Computed values

[LC-ωPBE] Hf2RuNiBi2 in I-42d: calculated smallest direct gap = 4.726 eV, shear modulus (Hill average) = 84.19 GPa, Young's modulus (Hill average) = 215.0 GPa, elastic constant C11 = 279.0 GPa, elastic constant C12 = 101.5 GPa, elastic constant C13 = 102.6 GPa
[r²SCAN+rVV10] HfTaTeSSe2 in Pm: volume = 24.0 Å³/atom